{"formula": "4H-silicon carbide", "case": "(Fᵢ + Si_C) complex, C site with quasi-cubic stacking, spin magnetic moments of 1 μB in the +2 charge state and 0 μB in the +1 charge state, with the +2 state in a metastable atomic configuration", "xc": "HSE06 + one-dimensional multiphonon theory", "remark": "one charge is never the lowest (negative U); such values missed their lab check badly, and real capture can be far faster", "σp(T = 300 K) for direct multiphonon capture of a hole at a defect of charge +1 [cm²]": 1e-17, "σp(T = 150 K) for direct multiphonon capture of a hole at a defect of charge +1 [cm²]": 1.3e-18, "σp(T = 450 K) for direct multiphonon capture of a hole at a defect of charge +1 [cm²]": 2.7e-17, "Cp (300 K, direct multiphonon capture, defect charge q = +1 before capture) [cm³/s]": 9.3e-11, "Ea of the hole-capture cross-section σp(T) around 300 K (initial charge state q = +1) [eV]": 0.07}
{"formula": "periclase (magnesium oxide)", "case": "Fe_Mg, spin magnetic moments of 4 and 3 μB in charge states 0 and -1, respectively", "xc": "HISS + one-dimensional multiphonon theory with HSE06 coupling", "remark": "the carrier changes its orbital on the way; other routes probably dominate; such values missed their lab check badly, and real capture can be far faster", "σn (direct multiphonon, 300 K, q = 0) [cm²]": 1.7e-19}
{"formula": "monoclinic gallium oxide", "case": "(Hᵢ + Ti_Ga) complex, Ga site type: 6 × O at mean 2.00 Å, spin polarization 0 μB at q = +2 and 1 μB at q = +1, metastable minimum used for q = +1", "xc": "DD-r2SCAN + one-dimensional multiphonon theory with HSE06 coupling", "remark": "the pair isn't bound at some charges; other routes probably dominate; such values missed their lab check badly, and real capture can be far faster", "σn (direct multiphonon, 300 K, q = +2) [cm²]": 2.6e-17}
{"formula": "HfZrO4", "sg": "Pc", "case": "Y on Zr's site next to a vacancy of O, on the O site with 1 Hf + 2 Zr neighbours at a mean 2.11 Å, net spin 1 μB at charge 0 and 0 μB at charge -1, in a metastable form at charge -1", "xc": "DD-r2SCAN + one-dimensional multiphonon theory with HSE06 coupling", "remark": "the pair isn't bound at some charges; such values missed their lab check badly, and real capture can be far faster", "σn (direct multiphonon, 300 K, q = 0) [cm²]": 2.7e-16}
{"formula": "hexagonal lanthanum oxide", "sg": "P3̄m1", "case": "Sr_La, spin magnetic moments of 2 and 1 μB in charge states +1 and 0, respectively", "xc": "HISS + one-dimensional multiphonon theory with HSE06 coupling", "remark": "the same atoms are lower as another defect; the host also self-traps holes; such values missed their lab check badly, and real capture can be far faster", "σp(T = 300 K) for direct multiphonon capture of a hole at a defect of charge 0 [cm²]": 4.3e-15}
{"formula": "α-quartz silica", "sg": "P3₂21", "case": "(Naᵢ + Hf_Si) complex, spin magnetic moments of 1 and 0 μB in charge states 0 and -1, respectively", "xc": "HISS + one-dimensional multiphonon theory with HSE06 coupling", "remark": "one charge is never the lowest (negative U); a lower electronic state was found; one vibration describes it poorly; such values missed their lab check badly, and real capture can be far faster", "σn (direct multiphonon, 300 K, q = 0) [cm²]": 2.9e-22}
{"formula": "wurtzite GaN", "sg": "P63mc", "case": "Fe on Ga's site next to In on Ga's site, net spin 5 μB at charge 0 and 4 μB at charge -1, in a metastable form at charge -1", "xc": "r2SCAN + one-dimensional multiphonon theory with HSE06 coupling", "remark": "one charge would lose its carrier to a band; such values missed their lab check badly, and real capture can be far faster", "σn (direct multiphonon, 300 K, q = 0) [cm²]": 7.6e-21}
{"formula": "α-alumina", "case": "Niᵢ, spin magnetic moments of 1 and 0 μB in charge states -1 and -2, respectively", "xc": "HSE06 + one-dimensional multiphonon theory", "remark": "one charge is never the lowest (negative U); one vibration describes it poorly; such values missed their lab check badly, and real capture can be far faster", "σn (direct multiphonon, 300 K, q = -1) [cm²]": 5.1e-17, "σn (direct multiphonon, 150 K, q = -1) [cm²]": 2.7e-18, "σn (direct multiphonon, 450 K, q = -1) [cm²]": 2.2e-16, "direct multiphonon rate coefficient for electron capture at T = 300 K into the defect with initial charge q = -1 [cm³/s]": 9.5e-10, "activation energy of the electron capture cross-section near 300 K, charge state -1 [eV]": 0.10}
{"formula": "rutile tin dioxide", "case": "Rh_Sn, spin magnetic moments of 1 and 0 μB in charge states 0 and -1, respectively", "xc": "HISS + one-dimensional multiphonon theory with HSE06 coupling", "remark": "other routes probably dominate; such values missed their lab check badly, and real capture can be far faster", "σn (direct multiphonon, 300 K, q = 0) [cm²]": 2.2e-20, "σp(T = 300 K) for direct multiphonon capture of a hole at a defect of charge -1 [cm²]": 1.1e-20}
{"formula": "B4 zinc oxide", "case": "(Hᵢ + Sn_Zn) complex, spin-polarized, total moment 0 μB at charge state +3 and 1 μB at charge state +2, not the lowest-energy structure but a metastable one at charge state +3", "xc": "HSE06 + one-dimensional multiphonon theory", "remark": "one charge is never the lowest (negative U); the pair isn't bound at some charges; one vibration describes it poorly; from an extrapolated curve; near or past the s-wave limit, so it only shows fast capture; such values missed their lab check badly, and real capture can be far faster", "σn (direct multiphonon, 300 K, q = +3) [cm²]": 1.3e-11, "σn (direct multiphonon, 150 K, q = +3) [cm²]": 2.6e-11, "σn (direct multiphonon, 450 K, q = +3) [cm²]": 8e-12, "direct multiphonon rate coefficient for electron capture at T = 300 K into the defect with initial charge q = +3 [cm³/s]": 0.00030, "activation energy of the electron capture cross-section near 300 K, charge state +3 [eV]": -0.03}
{"formula": "β-Si3N4", "sg": "P63/m", "case": "Au on Si's site, net spin 1 μB at charge 0 and 0 μB at charge -1", "xc": "HSE06 + one-dimensional multiphonon theory", "remark": "the spin is unsure; from an extrapolated curve; depends on where the coupling is taken; such values missed their lab check badly, and real capture can be far faster", "σp(T = 300 K) for direct multiphonon capture of a hole at a defect of charge -1 [cm²]": 1.2e-14, "σp(T = 450 K) for direct multiphonon capture of a hole at a defect of charge -1 [cm²]": 1.3e-14, "Cp (300 K, direct multiphonon capture, defect charge q = -1 before capture) [cm³/s]": 1.4e-07, "Ea of the hole-capture cross-section σp(T) around 300 K (initial charge state q = -1) [eV]": 0.00}
{"formula": "monoclinic ZrO2", "sg": "P21/c", "case": "interstitial O, net spin 1 μB at charge +1 and 0 μB at charge 0", "xc": "HISS + one-dimensional multiphonon theory with HSE06 coupling", "remark": "one charge is never the lowest (negative U); one vibration describes it poorly; the host also self-traps holes; such values missed their lab check badly, and real capture can be far faster", "σp(T = 300 K) for direct multiphonon capture of a hole at a defect of charge 0 [cm²]": 3e-15}
{"formula": "anatase TiO2", "sg": "I41/amd", "case": "Sc on Ti's site, net spin 1 μB at charge 0 and 0 μB at charge -1", "xc": "r2SCAN + one-dimensional multiphonon theory with HSE06 coupling", "remark": "the same atoms are lower as another defect; the host also self-traps holes; from an extrapolated curve; such values missed their lab check badly, and real capture can be far faster", "σp(T = 300 K) for direct multiphonon capture of a hole at a defect of charge -1 [cm²]": 1.8e-16}
{"formula": "wurtzite aluminum nitride", "case": "Mg_Al, spin magnetic moments of 1 and 0 μB in charge states 0 and -1, respectively", "xc": "HSE06 + one-dimensional multiphonon theory", "remark": "from an extrapolated curve; near or past the s-wave limit, so it only shows fast capture; such values missed their lab check badly, and real capture can be far faster", "σp(T = 300 K) for direct multiphonon capture of a hole at a defect of charge -1 [cm²]": 1.7e-12, "σp(T = 150 K) for direct multiphonon capture of a hole at a defect of charge -1 [cm²]": 3.4e-12, "σp(T = 450 K) for direct multiphonon capture of a hole at a defect of charge -1 [cm²]": 1.1e-12, "Cp (300 K, direct multiphonon capture, defect charge q = -1 before capture) [cm³/s]": 1.6e-05, "Ea of the hole-capture cross-section σp(T) around 300 K (initial charge state q = -1) [eV]": -0.03}
{"formula": "IGZO (InGaZnO₄)", "sg": "P2/m", "case": "(N_O + Mg_Zn) complex, ordered cation arrangement, at the O site with 2 Ga and 2 Zn nearest neighbours, mean distance 1.99 Å, net magnetization 1 μB in charge state +2 and 0 μB in charge state +1, metastable structure in charge state +1", "xc": "r2SCAN + one-dimensional multiphonon theory with HSE06 coupling", "remark": "one charge is never the lowest (negative U); the pair isn't bound at some charges; such values missed their lab check badly, and real capture can be far faster", "σp(T = 300 K) for direct multiphonon capture of a hole at a defect of charge +1 [cm²]": 3.4e-20}
{"formula": "quartz-type germanium dioxide", "case": "Y_Ge, spin magnetic moments of 1 and 0 μB in charge states 0 and -1, respectively", "xc": "DD-r2SCAN + one-dimensional multiphonon theory with HSE06 coupling", "remark": "the same atoms are lower as another defect; one vibration describes it poorly; from an extrapolated curve; other routes probably dominate; such values missed their lab check badly, and real capture can be far faster", "σp(T = 300 K) for direct multiphonon capture of a hole at a defect of charge -1 [cm²]": 4.3e-20}